DFT results

Crystal; System; Method; Remark; Result
monoclinic hafnium(IV) oxide; pair made of a Mg atom occupying a Hf lattice site and a C atom occupying an O lattice site, charge +1, spin 1/2, on the O site with 3 Hf at a mean 2.08 Å, about C1 symmetry, nucleus: Hf with 7 O at 2.01 to 2.27 Å and 1 C at 2.66 Å, 2.66 Å from the atom with the most spin; DD-PBE0 on HSE06 geometries; the isotropic part lacks core polarization; "isotropic ¹⁷⁷Hf hyperfine coupling a 22.9 MHz; axial ¹⁷⁷Hf hyperfine coupling b (A∥ = a + 2b) 1.21 MHz"
W(110), with half a layer of O in threefold hollows (2×1), after adsorbing 7.1 F per nm²; reaction 1/2 F2(g) → F(surface), 1.13 nm² cell; RPBE//r2SCAN+rVV10; "r2SCAN+rVV10 missed its lab check; a rebuilt layer, which a real surface needn't reach"; "mean reaction energy (from zero up to this coverage) -3.20 eV; mean reaction energy (from 3.5 per nm² up to this coverage) -3.07 eV"